Computed values

crystal, space group, system, method, result, experiment
NiO, F-43m, -, DFT (LDA), electronic density of states near the Fermi level (within about 0.2 eV) 1.109 states/eV per atom; Fermi velocity averaged over the Fermi surface 3.029 10⁵ m/s; electron spin polarization in an energy window around E_F -15.81 %; polycrystalline shear modulus in the Voigt-Reuss-Hill approximation 16.99 GPa; aggregate Young's modulus Y (VRH) 49.49 GPa; elastic tensor component C11 196.7 GPa, "NiO (Fm-3m): shear modulus = 84 GPa (298 K, fully dense), Young's modulus = 220 GPa (298 K, fully dense)"
KCo2Hg9, P6/mmm, -2% uniaxial strain parallel to [1-100], DFT-PBE, net spin moment 0.20 μB/atom, -
GaAlO3, Cm, -, SevenNet-l3i5 (machine-learned potential), atomic volume 10.3 Å3/atom, -
ordered GeS0.5Se0.5, R-3m, -, DFT-PBE, formation enthalpy -0.24 eV atom⁻¹, -
Bi2Se3, -, two-dimensional crystal, DFT (r2SCAN), cell parameter a 4.143 Å; unit-cell edge length b 10.33 Å; average nearest-neighbor distance 2.771 Å; z_max − z_min of the atomic positions 6.176 Å, -
ordered Ba0.5Ca0.5NbO3, Fm-3m, -, DFT-PBEsol, density 5.811 g/cm^3; average nearest-neighbor distance 2.184 Å; cell parameter a 8.067 Å; ⟨d⟩ from the Ca site to its 12 NNs 2.852 Å, -
NiBr2, -, two-dimensional crystal, hybrid DFT (HSE06), largest on-site spin moment 1.595 Bohr magnetons, -
NaCu3Cr2F12, Cmmm, -, PBE+U, largest on-site spin moment 2.940 Bohr magnetons, -
SrCaFeNbO6, F-43m, -, PW91, electronic density of states near the Fermi level (within about 0.2 eV) 0.377 states/eV per atom; electron spin polarization in an energy window around E_F -100 %; largest on-site spin moment 0.917 Bohr magnetons, -
MgAg, R-3m, -, DFT-PBE, calculated electronic band gap 0.00 eV, "MgAg (Pm-3m): band gap = 0 eV (metallic, no gap)"
RuNiSi2, P21, -0.8% biaxial strain in the (100) plane, HSE03, calculated electronic band gap 0.00 eV, -
oldhamite (CaS), -, +1.2% (111) biaxial strain, hybrid DFT (HSE06), "calculated direct gap E_g,dir 4.319 eV", "unstrained CaS (NaCl structure, Fm-3m): smallest direct gap = 5.34 eV (2 K, at X)"